First-principles data

Lu3InO6 in Ia-3 | DFT-r2SCAN | crystallographic density D$_{x}$ 8.90 g/cm3 | formation energy with respect to competing phases 19 meV per atom | atomization energy per atom 6.58 eV/atom
bismuth selenochloride (BiSeCl) in Pnma, orthorhombic | r2SCAN+rVV10 | ε(0) 34.0
bismuth oxyiodide (BiOI) in C2/m, monoclinic, gap: HSE06, wavelength: 589, thickness: 500 | r2SCAN+D4 with independent particles and HSE06's gap, at 589 nm | real part of the refractive index at 589 nm (provided the direct gap exceeds the photon energy) 2.76 | optical birefringence at λ = 589 nm (provided ħω is below the direct bandgap) 0.873
Ta2Nb in Fmmm | PBEsol with the coupling to phonons | electronic specific heat coefficient γ 18.72 mJ/(mol K²)
HgCdS$_{2}$ in R$\bar{3}$m, rhombohedral | r2SCAN+rVV10 | net magnetization 0.00 μ_B/atom
TaTeSe in Cm, monoclinic | r2SCAN+rVV10 | crystallographic density D$_{x}$ 8.66 g/cm3 | atomization energy per atom 5.17 eV/atom | total DOS at the Fermi energy 0.40 per eV per atom
TlCuO in Cmcm | a calculation of effective masses (r2SCAN on HSE06's structure, without spin-orbit coupling) | avg. m$_{h}$* 1.566 m_0 | conduction-band density of states effective mass 0.437 m_0 | m*$_{e}$ along the lightest axis 0.145 m_0 | largest principal value of the conduction-band effective mass tensor 0.753 m_0 | energy separation to the next conduction band at the CBM 2.04 eV | valence-band DOS effective mass 4.92 m_0
BiNiTe in P2$_{1}$3, cubic | linear response in PBEsol | λ$_{ep}$ 0.30
RbMgBr$_{3}$ in P6$_{3}$/mmc, hexagonal | DFT-HSE06 | calculated band gap 5.23 eV
ZrBi$_{2}$ in I4/mcm, tetragonal | DFT-r2SCAN | crystallographic density D$_{x}$ 10.56 g/cm3 | formation energy with respect to competing phases 11 meV per atom | atomization energy per atom 3.76 eV/atom | total DOS at the Fermi energy 0.22 per eV per atom
MgAl$_{2}$ in I4/mmm, tetragonal | DFT-r2SCAN | crystallographic density D$_{x}$ 2.42 g/cm3 | formation energy with respect to competing phases 40 meV per atom | atomization energy per atom 2.94 eV/atom | total DOS at the Fermi energy 0.39 per eV per atom
LiBiSe$_{2}$ in R$\bar{3}$m, rhombohedral | DD-r2SCANH with spin-orbit coupling | minimum direct energy gap less the fundamental gap with the dielectric-dependent hybrid DD-r²SCANH 0.00 eV